Simulation summary

rev-vdW-DF2 predicts that CHC(C)O* on Ir(100) (remark: this method missed its lab check) has a formation energy E_f with respect to gaseous CH4, H2O and H2 of 3.55 eV.
HISS gives N on O's site near the interface of amorphous HfO2 on amorphous InGa3Zn2O8 (2.3 Å into the amorphous InGa3Zn2O8 from interface 1, at a site bonded to 2 Ga + 1 In, Fermi level at the VBM of amorphous InGa3Zn2O8, against N2 molecules and O2 molecules) (remark: one site in one model; includes a wider rearrangement of the stack; not checked against measurements) a defect formation energy in charge state 0 of 4.13 eV.
hybrid DFT (HSE06) predicts that a Ga vacancy near the interface of SiO2 on GaN(1-100) (3.4 Å into the GaN from interface 2, at a site bonded to 4 N, Fermi level at the VBM of GaN, against α-Ga) (remark: one site in one model; a hybrid's energy for a metal is a doubtful reference; not checked against measurements) has a defect formation energy in charge state 0 of 7.86 eV, a defect formation energy in charge state -1 of 9.38 eV, a defect formation energy in charge state -2 of 11.28 eV and a defect formation energy in charge state -3 of 13.83 eV.
HISS predicts that N_O near the a-HfO2/a-SiO2 interface (1.3 Å into the amorphous HfO2 from interface 1, at a site bonded to 3 Hf, Fermi level at the VBM of amorphous HfO2, against N2 molecules and O2 molecules) (remark: one site in one model; includes a wider rearrangement of the stack; not checked against measurements) has a defect formation energy in charge state +2 of -0.01 eV.
rev-vdW-DF2 predicts that Al(N(CH3)3) on the Al/Ru-terminated RuAl(110) surface (remark: this method missed its lab check) has a formation energy relative to Al(s), CH4(g), NH3(g) and H2(g) of 0.49 eV.
rev-vdW-DF2 gives AlH(N(CH3)3) adsorbed on Al/Cu-terminated θ-CuAl2(101) (remark: this method missed its lab check) a formation energy relative to Al(s), CH4(g), NH3(g) and H2(g) of 1.42 eV.
hybrid DFT (HSE06) gives an O vacancy in amorphous In-Sb oxide (In:Sb = 5:1) (mean over sites, Fermi level at the conduction band minimum, against ½O2) (remark: a learned potential made the glass; not checked against measurements) a formation energy in charge state +2 of 2.27 eV.
HISS predicts that O vacancy close to the Si(001)/Si2N2O interface (1.8 Å into the amorphous Si2N2O from interface 2, at a site bonded to 2 Si, Fermi level at the VBM of Si, against O2 molecules) (remark: one site in one model; the defect moves or rebonds away from this site; not checked against measurements) has a defect formation energy in charge state 0 of 5.34 eV.
r2SCAN+rVV10//rev-vdW-DF2 gives SiH3SiH2SiH2 adsorbed on Si-terminated PtSi(011) (axes b < a < c) precovered with 3.8 CH2CHCH2 per nm² (1.58 nm² cell) (remark: the same calculation in rev-vdW-DF2 missed its lab check on clean surfaces) a ΔE_form (ref. SiH4(g) and H2(g)) of -0.57 eV and a coverage-induced change in adsorption energy from the clean surface (positive if weaker) of 0.62 eV.
DFT (r2SCAN) gives a Si vacancy near the interface of SiO2 on Si0.5Ge0.5(001) strained to Si (4.9 Å into the Si0.5Ge0.5 from interface 1, at a site bonded to 2 Ge + 2 Si, Fermi level at the VBM of Si0.5Ge0.5, against Si) (remark: one site in one model; a nearby site is lower; a lower state of another sort isn't counted; a broken-symmetry spin state; not checked against measurements) a defect formation energy in charge state 0 of 3.19 eV.
HISS predicts that N_O near the a-Al2O3/a-InGa3Zn2O8 interface (1.2 Å into the amorphous Al2O3 from interface 1, at a site bonded to 2 Al + 1 Ga, Fermi level at the VBM of amorphous InGa3Zn2O8, against N2 molecules and O2 molecules) (remark: one site in one model; includes a wider rearrangement of the stack; not checked against measurements) has a defect formation energy in charge state +3 of -1.00 eV.
optB88-vdW//rev-vdW-DF2 gives atomic H adsorbed on Ru/Si-terminated CsCl-type RuSi(110) precovered with 6.2 N per nm² (0.97 nm² cell) (remark: the same calculation in rev-vdW-DF2 missed its lab check on clean surfaces; the surface itself rearranges) a formation energy E_f with respect to gaseous H2 of -0.10 eV and a coverage-induced change in adsorption energy from the clean surface (positive if weaker) of 0.09 eV.
HISS predicts that O_i in a-InGaZnO4 (quench rate 270 K/ps) (at a site where it rests at charge 0 as a peroxide ion, with O bonded to Zn at 1.94 Å, Zn at 1.98 Å, and O bonded to Zn at 1.93 Å, In at 2.15 Å, Fermi level at the conduction band minimum, against ½O2) (remark: a learned potential made the glass; not checked against measurements, and a related check on crystals missed; one site in one model; includes a lasting rearrangement of the glass) has a formation energy in charge state -2 of -1.45 eV.
r2SCAN+rVV10//rev-vdW-DF2 predicts that CH3O on Rh(111) with 1.9 preadsorbed MeCp ligands per nm² (1.57 nm² cell) (remark: the same calculation in rev-vdW-DF2 missed its lab check on clean surfaces; the slab's lower magnetic state isn't used) has a formation energy E_f with respect to gaseous CH4, H2O and H2 of 0.98 eV.
r2SCAN+rVV10//rev-vdW-DF2 gives Hf(NH)F2 on the Hf/N-terminated (100) surface of HfN (remark: the same calculation in rev-vdW-DF2 missed its lab check) a formation energy relative to Hf(s), HF(g), NH3(g) and H2(g) of -6.30 eV.
HSE06 (relaxed in HSE06) gives the F dopant at the O site of amorphous In-Ga-O with cation ratio In:Ga = 1:5 (at an O site originally bonded to Ga at 1.84 Å, Ga at 1.87 Å, In at 2.09 Å, Fermi level at the conduction band minimum, against ½F2 and ½O2) (remark: a learned potential made the glass; not checked against measurements; one site in one model; includes a lasting rearrangement of the glass) a formation energy in charge state +1 of -0.79 eV.